OsO4 (space group #15); r²SCAN+rVV10; E_coh (SOC): 4.95 eV/atom
Rb3Tl3CdBr8 (space group #166); hybrid DFT (HSE06); calculated band gap: 4.19 eV
Y2Ni2Ga (space group #71); DFT (r2SCAN); ε_1 at 633 nm: -0.46; imaginary dielectric function ε_2(633 nm): 18
CaScSi2 (space group #38); DFT (r2SCAN); bulk modulus B: 75 GPa
BeGaF5 (space group C2/c); DFT (r2SCAN); electron effective mass along the c axis: 0.62 m₀; effective mass of electrons normal to the (100) plane: 0.70 m₀; m_e*[010]: 0.74 m₀
SrAg3Ni4O12 (space group Im-3); r²SCAN+U; spectral position of the reflectivity minimum: 690 nm; R at the reflectance dip: 24 %
Y6PtAs2Te3 (space group #12); r²SCAN+rVV10; occupied As 4p band centre relative to E_F: -3.12 eV; number of 5s electrons per tellurium atom in filled states: 1.6; occupied Te 5s band centre relative to E_F: -12.28 eV; number of 5p electrons per tellurium atom in filled states: 4.6; occupied Te 5p band centre relative to E_F: -3.89 eV
MoMnAl (space group I4mm); DFT (r2SCAN); minimum molybdenum–manganese bond distance d_min: 2.61 angstrom; minimum manganese–aluminum bond distance d_min: 2.67 angstrom